DFT results

Within PET-OMAD-S+D3(BJ) (machine-learned potential), Ba6ZrSe2S6 (Fm-3m) is found to have an enthalpy of mixing ΔH_mix from the Fm-3m end members Ba6ZrS8 and Ba6ZrSe8 of 17.58 meV atom⁻¹, an isotropic Poisson ratio (VRH) of 0.267, a polycrystalline longitudinal sound velocity of 4.145 km/s, a transverse acoustic velocity vT in polycrystalline form of 2.338 km/s and a Debye temperature from elastic constants of 243.9 K.